At the PET-OMat-S (machine-learned potential) level, Al1 As5 Ga2 In2 in I-4m2 ((001) in-plane biaxial strain of -1.6%) shows a mean atomic volume of 25.5 Å3/atom.
At the SevenNet-0 (machine-learned potential) level, Ba1 F1 Ge1 Sc1 in P4/nmm shows a mean atomic volume of 25.2 Å3/atom.
According to r2SCAN, Ag1 Ca1 Ga1 Mg1 in F-43m has a mean atomic volume of 21.2 Å3/atom.
According to rev-vdW-DF2, silicon tetrahydride in I-43m (remark: doubtful: two programs disagree under rev-vdW-DF2) has a mean atomic volume of 13.7 Å3/atom.